At the r2SCAN+D3(BJ) level, the (112̄0) facet of In₂Ga₂P₃As (P3m1) (6.0-Å-thick slab) shows an electron affinity (EA) of 4.35 eV.

At the LDA level, Mn3Ga2Al (P2/m) shows an electronic density of states near the Fermi level (within about 0.4 eV) of 0.646 states/eV per atom, a spin polarization near EF of -24.26 % and a highest spin moment of any atom of 2.418 Bohr magnetons.

At the r2SCAN level, the (100) facet of BaCuSnSb (Cmcm) (11.8-Å-thick slab) shows an electronic density of states near the Fermi level (within about 0.2 eV) of 0.499 states/eV per atom.

At the r2SCAN level, the (112̄0) facet of ilmenite-type zinc metasilicate (R3̄) (9.5-Å-thick slab) shows an electron affinity (EA) of 3.83 eV.

At the vdW-DF2 level, Li₃Hg₂In₃S₈ (P4̄) shows a conduction-band effective mass of 0.20 m₀.

At the HISS level, the (110) facet of Cu₂AlTeSe₂ (Cmc2₁) (11.9-Å-thick slab) shows an electronic density of states near the Fermi level (within about 0.2 eV) of 0.403 states/eV per atom.

According to PBEsol+DMFT, YNi₄Ga₆ (P6̄m2) has a largest screened d-shell local moment in the paramagnetic phase of 0.057 Bohr magnetons and a largest equal-time local magnetic moment of any d shell of 0.982 Bohr magnetons.

According to rev-vdW-DF2, La2IrGe3 (P6/mmm) has an electronic density of states near the Fermi level (within about 0.4 eV) of 0.437 states/eV per atom.